Calculated properties

[optB88-vdW] NbTa₃Li₄O₁₂ (space group R3): hole mass (harmonic mean over directions) = 2.923 m_e
[RPBE] wurtzite aluminum arsenide, (112̄0) surface, 8.1 Å thick (remark: doubtful: it includes the strain energy of another functional's geometry): surface energy = 0.57 J/m²
[DFT (LDA)] AlCu₂ScO₄ (space group P3̄m1), (112̄0) surface, 4.5 Å thick: ionization energy = 4.52 eV
[DFT (LDA)] rutile VO2 (space group P42/mnm): magnetic moment = 0.29 μB per atom